Relaxed structures from a DFT study of C on N's site at the threading edge (a-type) dislocation in AlN (P63mc)

They can include metastable forms and reference structures, such as a clean host or a free molecule. Learned potentials proposed many of the starting structures, and made any amorphous part.

The defect in the dipole's cell (Al340CN339, net moment 1 μB), relaxed in r2SCAN:
680
Lattice="26.4386 0 -0.0002 1.6211 26.9622 -0.0001 0 0 9.9566" pbc="T T T"
Al 22.187 16.175 0.001
Al 20.952 19.08 0.017
Al 23.421 19.07 0.015
Al 20.431 21.881 0.025
Al 23.91 21.867 0.022
N 8.98 9.063 1.821
N 18.919 0.207 1.898
N 22.19 0.18 1.898
N 15.62 0.346 1.899
N 25.486 0.267 1.897
N 2.372 0.424 1.897
N 12.298 0.54 1.899
N 5.698 0.589 1.898
N 8.997 0.65 1.9
N 20.569 2.831 1.894
N 23.81 2.845 1.895
N 0.644 2.942 1.896
N 17.323 2.904 1.896
N 3.961 3.106 1.897
N 14.032 3.061 1.899
N 7.325 3.304 1.901
N 10.68 3.281 1.901
N 19.006 5.519 1.893
N 22.19 5.485 1.891
N 25.382 5.531 1.893
N 15.801 5.634 1.898
N 2.17 5.657 1.897
N 12.527 5.843 1.905
N 5.465 5.874 1.906
N 8.983 6.248 1.931
N 20.658 8.185 1.884
N 23.725 8.187 1.884
N 17.612 8.281 1.884
N 26.778 8.288 1.884
N 3.334 8.48 1.88
N 14.624 8.464 1.881
N 11.75 8.739 1.858
N 6.204 8.768 1.856
N 19.207 10.947 1.877
N 22.19 10.877 1.876
N 25.176 10.947 1.877
N 1.679 11.144 1.878
N 16.269 11.14 1.879
N 4.583 11.392 1.872
N 13.367 11.377 1.873
N 7.482 11.631 1.857
N 10.476 11.623 1.858
N 20.714 13.596 1.869
N 23.664 13.592 1.869
N 17.806 13.813 1.877
N 26.575 13.807 1.875
N 3.046 14.048 1.876
N 14.898 14.045 1.877
N 11.972 14.247 1.871
N 5.979 14.251 1.871
N 8.977 14.318 1.869
N 22.188 16.208 1.85
N 25.046 16.447 1.868
N 19.331 16.463 1.87
N 1.503 16.709 1.878
N 16.435 16.718 1.879
N 4.454 16.895 1.877
N 13.49 16.899 1.877
N 7.461 16.991 1.876
N 10.488 16.993 1.876
N 20.898 19.109 1.882
N 23.48 19.097 1.878
N 18.076 19.372 1.873
N 26.293 19.352 1.871
N 2.829 19.524 1.879
N 15.105 19.542 1.88
N 5.886 19.635 1.881
N 12.059 19.645 1.882
N 8.974 19.678 1.882
N 23.969 21.845 1.93
N 20.37 21.864 1.931
N 17.026 22.09 1.899
N 27.328 22.052 1.898
N 4.155 22.211 1.891
N 13.78 22.246 1.892
N 7.375 22.305 1.89
N 10.575 22.318 1.89
N 22.17 24.47 1.901
N 18.838 24.594 1.903
N 25.504 24.55 1.902
N 2.403 24.72 1.896
N 15.513 24.791 1.898
N 5.708 24.875 1.894
N 12.233 24.928 1.896
N 8.977 24.957 1.895
Al 22.193 20.657 2.294
Al 22.185 17.942 2.447
Al 18.626 21.121 2.443
Al 25.722 21.094 2.443
Al 18.934 2.012 2.474
Al 22.19 1.984 2.474
Al 15.651 2.15 2.475
Al 25.463 2.065 2.475
Al 2.332 2.218 2.475
Al 12.326 2.349 2.475
Al 5.67 2.394 2.475
Al 8.998 2.467 2.475
Al 20.589 4.628 2.477
Al 23.794 4.64 2.477
Al 0.582 4.735 2.478
Al 17.38 4.701 2.477
Al 3.856 4.895 2.48
Al 14.128 4.856 2.48
Al 7.224 5.101 2.497
Al 10.788 5.073 2.502
Al 19.103 7.314 2.481
Al 22.191 7.278 2.48
Al 25.284 7.324 2.481
Al 1.911 7.447 2.483
Al 16.048 7.428 2.483
Al 4.902 7.639 2.484
Al 13.06 7.614 2.484
Al 7.716 7.944 2.492
Al 10.227 7.92 2.489
Al 20.679 9.973 2.48
Al 23.702 9.974 2.48
Al 17.681 10.075 2.481
Al 26.705 10.081 2.48
Al 3.215 10.278 2.478
Al 14.737 10.265 2.478
Al 6.113 10.541 2.474
Al 11.838 10.519 2.473
Al 8.977 10.763 2.472
Al 19.205 12.728 2.479
Al 22.188 12.651 2.478
Al 25.175 12.727 2.478
Al 1.663 12.94 2.476
Al 16.282 12.938 2.477
Al 4.574 13.179 2.475
Al 13.373 13.168 2.475
Al 7.494 13.382 2.477
Al 10.458 13.376 2.477
Al 20.698 15.357 2.479
Al 23.675 15.352 2.479
Al 17.81 15.605 2.475
Al 26.569 15.596 2.474
Al 3.034 15.841 2.475
Al 14.908 15.841 2.476
Al 5.982 16.026 2.477
Al 11.965 16.023 2.477
Al 8.975 16.09 2.476
Al 19.413 18.25 2.467
Al 24.959 18.23 2.464
Al 1.395 18.504 2.473
Al 16.538 18.517 2.474
Al 4.388 18.681 2.474
Al 13.553 18.686 2.475
Al 7.44 18.773 2.474
Al 10.508 18.775 2.475
Al 2.573 21.299 2.465
Al 15.353 21.321 2.465
Al 5.791 21.419 2.47
Al 12.155 21.431 2.471
Al 8.977 21.463 2.472
Al 23.853 23.641 2.464
Al 20.481 23.659 2.462
Al 27.213 23.837 2.468
Al 17.132 23.881 2.468
Al 4.089 23.998 2.471
Al 13.842 24.038 2.471
Al 7.358 24.096 2.472
Al 10.597 24.111 2.472
Al 22.171 26.289 2.469
Al 18.868 26.401 2.471
Al 25.473 26.353 2.471
Al 2.361 26.513 2.473
Al 15.546 26.593 2.472
Al 5.685 26.671 2.472
Al 12.249 26.732 2.473
Al 8.978 26.758 2.473
N 7.686 7.849 4.343
N 10.26 7.833 4.343
N 8.976 10.733 4.33
N 22.185 17.88 4.305
N 24.956 18.198 4.346
N 18.932 2.035 4.386
N 22.191 2.007 4.385
N 25.465 2.091 4.384
N 2.334 2.247 4.386
N 15.648 2.174 4.387
N 5.674 2.422 4.391
N 12.32 2.375 4.391
N 8.998 2.491 4.391
N 20.591 4.641 4.381
N 17.383 4.715 4.383
N 23.794 4.656 4.38
N 0.579 4.753 4.382
N 3.851 4.916 4.386
N 14.131 4.875 4.387
N 7.236 5.13 4.394
N 10.767 5.108 4.394
N 19.108 7.313 4.373
N 22.192 7.28 4.373
N 25.28 7.325 4.372
N 1.896 7.44 4.37
N 16.062 7.418 4.371
N 4.869 7.613 4.364
N 13.091 7.588 4.365
N 20.677 9.964 4.368
N 23.704 9.966 4.367
N 17.675 10.06 4.368
N 26.71 10.067 4.367
N 14.732 10.244 4.368
N 3.22 10.258 4.366
N 6.116 10.512 4.355
N 11.834 10.491 4.356
N 22.188 12.637 4.361
N 19.192 12.709 4.363
N 25.187 12.709 4.362
N 1.677 12.919 4.366
N 16.269 12.917 4.367
N 13.361 13.147 4.364
N 4.586 13.158 4.363
N 7.5 13.363 4.353
N 10.45 13.357 4.354
N 20.689 15.33 4.355
N 23.683 15.325 4.354
N 17.802 15.584 4.364
N 26.576 15.575 4.363
N 3.041 15.823 4.367
N 14.9 15.822 4.368
N 5.987 16.013 4.364
N 11.959 16.009 4.364
N 8.975 16.079 4.362
N 19.417 18.22 4.351
N 1.384 18.489 4.372
N 16.549 18.5 4.373
N 4.382 18.675 4.372
N 13.558 18.678 4.373
N 7.439 18.772 4.371
N 10.509 18.772 4.372
N 22.198 20.693 4.386
N 18.63 21.118 4.389
N 25.712 21.093 4.389
N 2.563 21.308 4.384
N 15.362 21.327 4.385
N 5.787 21.43 4.38
N 12.16 21.439 4.38
N 8.978 21.473 4.379
N 20.484 23.696 4.39
N 23.846 23.674 4.39
N 17.13 23.903 4.387
N 27.212 23.862 4.386
N 4.09 24.022 4.384
N 7.359 24.116 4.383
N 10.598 24.128 4.383
N 13.841 24.057 4.384
N 22.17 26.316 4.389
N 18.864 26.428 4.389
N 25.474 26.38 4.388
N 2.364 26.543 4.386
N 15.541 26.62 4.388
N 5.689 26.699 4.386
N 8.98 26.782 4.386
N 12.246 26.755 4.387
Al 12.539 5.849 4.94
Al 5.45 5.882 4.939
Al 8.979 6.303 4.862
Al 8.979 9.003 4.942
Al 20.953 19.07 4.9
Al 23.43 19.055 4.9
Al 18.917 0.231 4.962
Al 22.19 0.204 4.962
Al 25.487 0.295 4.962
Al 15.617 0.372 4.962
Al 2.373 0.454 4.962
Al 5.7 0.614 4.96
Al 12.295 0.564 4.96
Al 8.997 0.67 4.96
Al 20.57 2.849 4.963
Al 17.323 2.923 4.962
Al 23.811 2.865 4.962
Al 0.644 2.966 4.961
Al 3.96 3.131 4.959
Al 14.032 3.084 4.959
Al 7.324 3.329 4.953
Al 10.678 3.307 4.953
Al 19.01 5.528 4.962
Al 22.19 5.495 4.963
Al 25.378 5.542 4.961
Al 15.811 5.642 4.957
Al 2.159 5.668 4.956
Al 20.658 8.182 4.966
Al 23.725 8.184 4.966
Al 17.614 8.273 4.966
Al 26.776 8.281 4.966
Al 14.63 8.447 4.966
Al 3.328 8.464 4.965
Al 6.208 8.73 4.956
Al 11.746 8.703 4.956
Al 19.2 10.932 4.968
Al 22.19 10.865 4.969
Al 25.183 10.933 4.968
Al 1.689 11.125 4.966
Al 16.259 11.12 4.966
Al 4.595 11.368 4.963
Al 13.355 11.353 4.963
Al 7.493 11.601 4.961
Al 10.464 11.594 4.961
Al 20.706 13.576 4.969
Al 23.671 13.572 4.968
Al 17.793 13.791 4.966
Al 26.588 13.786 4.965
Al 3.061 14.026 4.965
Al 14.883 14.022 4.965
Al 5.991 14.231 4.965
Al 11.958 14.226 4.965
Al 8.977 14.303 4.963
Al 22.187 16.191 4.965
Al 19.332 16.44 4.962
Al 25.045 16.424 4.962
Al 1.506 16.689 4.965
Al 16.432 16.697 4.966
Al 4.458 16.881 4.967
Al 13.485 16.883 4.968
Al 7.463 16.983 4.967
Al 10.486 16.983 4.967
Al 26.252 19.335 4.961
Al 18.115 19.354 4.963
Al 2.812 19.519 4.969
Al 15.122 19.534 4.969
Al 5.88 19.636 4.968
Al 12.064 19.644 4.968
Al 8.975 19.679 4.967
Al 20.357 21.905 4.97
Al 23.956 21.875 4.963
Al 17.033 22.108 4.965
Al 27.316 22.073 4.964
Al 4.15 22.229 4.965
Al 7.374 22.319 4.964
Al 10.577 22.331 4.964
Al 13.785 22.259 4.965
Al 22.169 24.5 4.966
Al 18.836 24.62 4.965
Al 25.502 24.575 4.964
Al 2.402 24.748 4.963
Al 15.512 24.814 4.963
Al 5.709 24.9 4.963
Al 12.232 24.948 4.962
Al 8.978 24.976 4.962
N 11.75 8.739 6.836
N 6.203 8.768 6.834
N 8.98 9.063 6.799
N 4.582 11.393 6.85
N 7.482 11.631 6.836
N 10.476 11.624 6.836
N 20.716 13.592 6.845
N 23.662 13.587 6.844
N 11.973 14.248 6.85
N 5.978 14.252 6.849
N 8.977 14.319 6.847
N 22.188 16.212 6.826
N 25.032 16.446 6.846
N 19.345 16.463 6.848
N 20.975 19.139 6.787
N 23.405 19.124 6.787
N 26.228 19.354 6.848
N 18.919 0.205 6.877
N 22.189 0.179 6.876
N 15.621 0.344 6.877
N 25.485 0.265 6.875
N 2.371 0.423 6.875
N 12.298 0.539 6.878
N 5.698 0.589 6.876
N 8.998 0.649 6.878
N 20.569 2.83 6.873
N 23.81 2.844 6.873
N 0.644 2.942 6.874
N 17.323 2.903 6.875
N 3.961 3.105 6.876
N 14.033 3.061 6.877
N 7.325 3.304 6.879
N 10.68 3.28 6.879
N 19.006 5.519 6.871
N 22.19 5.484 6.869
N 25.382 5.53 6.871
N 15.801 5.634 6.876
N 2.17 5.656 6.876
N 12.527 5.843 6.884
N 5.465 5.874 6.884
N 8.983 6.248 6.909
N 20.658 8.184 6.862
N 23.725 8.186 6.862
N 17.612 8.281 6.862
N 26.778 8.288 6.862
N 3.334 8.481 6.858
N 14.624 8.464 6.86
N 19.208 10.947 6.855
N 22.19 10.874 6.854
N 25.175 10.946 6.854
N 1.678 11.145 6.857
N 16.27 11.141 6.858
N 13.367 11.378 6.851
N 17.81 13.815 6.855
N 26.572 13.808 6.854
N 3.044 14.05 6.855
N 14.901 14.047 6.856
N 1.492 16.711 6.855
N 16.446 16.72 6.856
N 4.449 16.896 6.855
N 13.495 16.9 6.856
N 7.459 16.991 6.854
N 10.49 16.993 6.855
N 18.138 19.374 6.85
N 2.806 19.523 6.858
N 15.128 19.541 6.859
N 5.879 19.634 6.86
N 12.066 19.645 6.861
N 8.974 19.677 6.861
N 23.948 21.837 6.858
N 20.387 21.856 6.858
N 27.321 22.047 6.872
N 17.032 22.085 6.873
N 4.152 22.209 6.869
N 13.783 22.244 6.87
N 7.374 22.304 6.868
N 10.576 22.317 6.868
N 22.17 24.468 6.882
N 25.501 24.544 6.878
N 18.841 24.588 6.88
N 2.402 24.718 6.873
N 15.514 24.789 6.875
N 5.707 24.874 6.873
N 12.233 24.927 6.874
N 8.977 24.956 6.873
Al 8.977 10.764 7.45
Al 22.181 20.739 7.397
Al 18.628 21.135 7.444
Al 25.717 21.111 7.44
Al 2.571 21.301 7.447
Al 15.355 21.322 7.448
Al 5.789 21.418 7.449
Al 23.85 23.637 7.446
Al 20.485 23.656 7.448
Al 27.214 23.836 7.448
Al 17.131 23.88 7.449
Al 4.089 23.997 7.449
Al 18.934 2.012 7.453
Al 22.19 1.983 7.453
Al 15.652 2.148 7.453
Al 25.463 2.064 7.453
Al 2.332 2.217 7.454
Al 12.327 2.348 7.454
Al 5.67 2.394 7.453
Al 8.999 2.467 7.453
Al 20.589 4.627 7.455
Al 23.794 4.64 7.455
Al 0.582 4.734 7.456
Al 17.38 4.7 7.456
Al 3.856 4.894 7.458
Al 14.129 4.856 7.458
Al 7.224 5.101 7.475
Al 10.789 5.073 7.48
Al 19.103 7.313 7.459
Al 22.191 7.277 7.458
Al 25.284 7.324 7.459
Al 1.911 7.447 7.461
Al 16.048 7.428 7.461
Al 4.902 7.639 7.462
Al 13.06 7.615 7.463
Al 7.716 7.944 7.47
Al 10.227 7.92 7.467
Al 20.679 9.971 7.458
Al 23.702 9.973 7.458
Al 17.681 10.075 7.459
Al 26.705 10.08 7.459
Al 3.215 10.279 7.456
Al 14.737 10.265 7.456
Al 6.112 10.542 7.452
Al 11.838 10.52 7.452
Al 22.188 12.646 7.457
Al 19.206 12.726 7.457
Al 25.174 12.724 7.457
Al 1.661 12.941 7.455
Al 16.284 12.939 7.455
Al 4.572 13.181 7.453
Al 13.375 13.17 7.453
Al 7.493 13.383 7.455
Al 10.459 13.377 7.455
Al 20.702 15.344 7.459
Al 23.671 15.339 7.458
Al 17.816 15.605 7.456
Al 26.563 15.595 7.456
Al 3.028 15.843 7.454
Al 14.914 15.843 7.454
Al 5.979 16.027 7.455
Al 11.968 16.025 7.455
Al 8.975 16.09 7.455
Al 22.185 17.902 7.496
Al 19.446 18.228 7.458
Al 24.926 18.206 7.458
Al 1.37 18.502 7.453
Al 16.562 18.514 7.454
Al 4.376 18.681 7.453
Al 13.564 18.686 7.453
Al 7.438 18.773 7.453
Al 10.511 18.775 7.453
Al 12.156 21.43 7.45
Al 8.977 21.463 7.45
Al 13.842 24.037 7.45
Al 7.358 24.095 7.45
Al 10.597 24.11 7.451
Al 22.171 26.29 7.451
Al 18.869 26.399 7.452
Al 25.472 26.351 7.451
Al 2.361 26.511 7.451
Al 15.546 26.592 7.451
Al 5.685 26.67 7.451
Al 12.249 26.731 7.451
Al 8.978 26.758 7.451
N 1.896 7.44 9.348
N 16.062 7.418 9.349
N 4.869 7.613 9.342
N 13.091 7.588 9.343
N 7.686 7.85 9.322
N 10.26 7.833 9.322
N 20.677 9.964 9.346
N 23.704 9.966 9.346
N 17.675 10.059 9.346
N 26.711 10.067 9.345
N 14.732 10.244 9.346
N 3.219 10.259 9.345
N 6.116 10.513 9.333
N 11.834 10.491 9.334
N 8.976 10.733 9.308
N 22.188 12.636 9.341
N 19.192 12.708 9.341
N 25.187 12.708 9.341
N 1.675 12.921 9.344
N 16.27 12.918 9.345
N 13.361 13.147 9.342
N 4.586 13.159 9.341
N 7.5 13.363 9.331
N 10.45 13.357 9.332
N 20.687 15.325 9.33
N 23.684 15.32 9.329
N 17.805 15.587 9.342
N 26.572 15.579 9.34
N 3.039 15.824 9.344
N 14.902 15.823 9.345
N 5.986 16.013 9.342
N 11.96 16.01 9.342
N 8.975 16.079 9.341
N 22.182 17.87 9.318
N 19.434 18.228 9.322
N 24.934 18.209 9.32
N 1.377 18.489 9.342
N 16.555 18.499 9.344
N 4.38 18.675 9.348
N 13.56 18.678 9.349
N 7.439 18.772 9.349
N 10.51 18.772 9.349
N 18.932 2.034 9.364
N 22.191 2.006 9.363
N 25.465 2.091 9.362
N 2.334 2.248 9.364
N 15.647 2.174 9.366
N 5.675 2.422 9.369
N 12.32 2.375 9.369
N 8.998 2.491 9.369
N 20.591 4.641 9.359
N 17.383 4.715 9.361
N 23.794 4.656 9.358
N 0.579 4.753 9.36
N 3.852 4.916 9.365
N 14.131 4.875 9.366
N 7.236 5.13 9.372
N 10.767 5.108 9.372
N 19.108 7.312 9.351
N 22.192 7.28 9.351
N 25.28 7.325 9.35
N 18.622 21.128 9.375
N 25.725 21.104 9.373
N 2.566 21.309 9.363
N 15.36 21.327 9.364
N 5.787 21.43 9.358
N 12.159 21.439 9.359
N 8.978 21.473 9.357
N 20.475 23.696 9.37
N 23.86 23.679 9.369
N 17.127 23.905 9.365
N 27.217 23.865 9.364
N 4.091 24.023 9.362
N 7.36 24.116 9.361
N 10.598 24.128 9.361
N 13.841 24.057 9.363
N 22.17 26.315 9.368
N 18.862 26.427 9.367
N 25.477 26.382 9.366
N 2.365 26.544 9.364
N 15.54 26.62 9.366
N 5.689 26.7 9.364
N 8.98 26.782 9.364
N 12.246 26.755 9.365
C 22.176 20.745 9.465
Al 8.979 6.303 9.84
Al 18.917 0.228 9.94
Al 22.191 0.202 9.94
Al 25.488 0.295 9.94
Al 15.618 0.37 9.94
Al 2.374 0.454 9.94
Al 5.7 0.614 9.939
Al 12.295 0.564 9.939
Al 8.997 0.67 9.938
Al 20.569 2.848 9.941
Al 17.323 2.922 9.94
Al 23.811 2.865 9.94
Al 0.644 2.967 9.939
Al 3.96 3.131 9.937
Al 14.032 3.084 9.937
Al 7.324 3.329 9.931
Al 10.678 3.307 9.931
Al 19.01 5.527 9.94
Al 22.19 5.494 9.941
Al 25.378 5.542 9.939
Al 15.811 5.642 9.936
Al 2.159 5.668 9.935
Al 12.539 5.849 9.919
Al 5.45 5.882 9.917
Al 20.658 8.181 9.945
Al 23.725 8.184 9.944
Al 17.614 8.272 9.945
Al 26.776 8.281 9.944
Al 14.63 8.447 9.944
Al 3.328 8.465 9.943
Al 6.208 8.73 9.934
Al 11.746 8.703 9.934
Al 8.979 9.003 9.92
Al 19.199 10.932 9.947
Al 22.19 10.864 9.948
Al 25.183 10.932 9.947
Al 1.689 11.126 9.944
Al 16.259 11.12 9.944
Al 4.595 11.368 9.942
Al 13.355 11.353 9.942
Al 7.492 11.602 9.939
Al 10.464 11.594 9.939
Al 17.794 13.793 9.944
Al 26.587 13.788 9.944
Al 3.06 14.027 9.943
Al 14.884 14.023 9.944
Al 5.991 14.231 9.943
Al 11.959 14.227 9.943
Al 8.977 14.303 9.941
Al 19.336 16.444 9.945
Al 25.04 16.43 9.945
Al 1.504 16.691 9.945
Al 16.434 16.698 9.946
Al 4.457 16.881 9.946
Al 13.486 16.884 9.946
Al 7.462 16.983 9.944
Al 10.486 16.983 9.945
Al 26.248 19.34 9.947
Al 18.117 19.359 9.948
Al 2.809 19.518 9.947
Al 15.124 19.533 9.947
Al 5.879 19.635 9.945
Al 12.065 19.643 9.946
Al 8.975 19.679 9.945
Al 17.038 22.108 9.947
Al 27.316 22.074 9.947
Al 4.151 22.229 9.944
Al 7.374 22.319 9.943
Al 10.577 22.331 9.943
Al 13.785 22.259 9.944
Al 22.17 24.491 9.938
Al 18.84 24.613 9.942
Al 25.502 24.573 9.942
Al 2.403 24.749 9.942
Al 15.512 24.814 9.942
Al 5.709 24.9 9.942
Al 12.232 24.948 9.941
Al 8.978 24.976 9.941
Al 20.705 13.573 9.951
Al 23.672 13.57 9.95
